DFT results

a lone copper adatom at a B step on Cu(111) whose edge has tungsten in every second site was studied in r2SCAN+rVV10 (remark: the adatom is partly embedded, or the surface buckles under it; the added element's arrangement is assumed), where its adsorption energy difference between the foot of the step and the terrace (step minus terrace, negative if the step is favored) equals -1.007 eV. Within LDA, V-doped polar orthorhombic (Pca2_1) HfO2 with V on 12.5% of the cation sites and compensating vacancies on 3.12% of the cation sites (zero stress, one Hf27V4O64 special quasirandom structure (SQS)) is found to have a direction-averaged clamped-strain static permittivity of 25.7, an ε11^S (static, a = long axis) of 21.9, a b-axis static k value at fixed strain of 27.0 and a static dielectric constant along the polar c axis at fixed strain of 28.3. BaPd5 (space group P6/mmm) (r2SCAN structure) was studied in LAK, where its ballistic conductance per unit area across the (0001) plane equals 0.733 ×10¹⁵ S/m², its ballistic conductance per unit area across the (10-10) plane equals 0.507 ×10¹⁵ S/m², its ballistic conductance per unit area across the (11-20) plane equals 0.510 ×10¹⁵ S/m² and its ballistic conductance per unit area across the (10-11) plane equals 0.708 ×10¹⁵ S/m². Within r2SCAN+rVV10, a wurtzite GaN(0001) capacitor with shorted RuAl(110) electrodes (film thickness 8 cation planes, CsCl-type RuAl electrodes strained to the film, sharp interfaces, single domain, plane index increasing in the direction of P) (remark: not checked against measurements; the electrode is strained by up to 7.6%) is found to have an out-of-plane polar cation–anion displacement in cation layer 1 of 0.66 angstrom, an out-of-plane polar cation–anion displacement in cation layer 2 of 0.64 angstrom, an out-of-plane polar cation–anion displacement in cation layer 3 of 0.64 angstrom, an out-of-plane polar cation–anion displacement in cation layer 4 of 0.64 angstrom, an out-of-plane polar cation–anion displacement in cation layer 5 of 0.64 angstrom and an out-of-plane polar cation–anion displacement in cation layer 6 of 0.64 angstrom. gaseous SF (name: sulfur monofluoride) was studied in PBE0-D3(BJ)//ωB97X-D3(BJ) (remark: this method's mean absolute error is over its lab check's limit), where its AEA equals 2.13 eV. Within PBEsol + Boltzmann transport, Si-terminated fluorite NiSi2(111) under a thin melt-quenched SiO2 layer (40 at./nm² overlayer, 2-sample average, terminating plane 0.78 Å above the next (Ni) plane as cut, in-plane cell area 151 Å²) (remark: the same calculation in r2SCAN missed its lab check on pure metals; a learned potential made the layer) is found to have a drift-momentum loss fraction 1 − p on electron scattering (specular = 0) of 0.708 and a surface-scattering contribution to the resistivity–thickness product per surface, thick-film limit of 20.05 μΩ cm nm. Within RPBE//rev-vdW-DF2, BH2N(C(CH3)(NCH3))(CH3)* on Ru(10-11) (remark: the same calculation in rev-vdW-DF2 missed its lab check on binding energies) is found to have a Gibbs free energy change on adsorption (harmonic) at 200 °C and 10 Pa of -0.11 eV, a Gibbs free energy change on adsorption (harmonic) at 300 °C and 10 Pa of 0.22 eV and a Gibbs free energy change on adsorption (harmonic) at 400 °C and 10 Pa of 0.55 eV. Within transition-state theory on HSE06-D3(BJ)//r2SCAN+rVV10, the reaction O-H* + Hf(MeCp)2Me(OMe) → O-Hf(MeCp)2Me* + MeOH (Hf(MeCp)2Me(OMe) = methoxo(methyl)bis(methylcyclopentadienyl)hafnium) at a full inhibitor layer of trimethoxy(propyl)silane (bound by Si(nPr)(OMe)3 + H* → SiC5H13O2* + CH4O; 2.8 per nm²), less one molecule per cell, on amorphous SiO2 with 4.1 OH per nm² (1.45 nm² cell, gas at 10 Pa) (remark: not checked against measurements; a spectator ligand has slipped on or left its metal; one patch of a glass that a learned potential made; the slab has a lower form; with estimated vibrations) is found to have a log10 of the back-reaction rate constant in s⁻¹ at 250 °C of 10.5.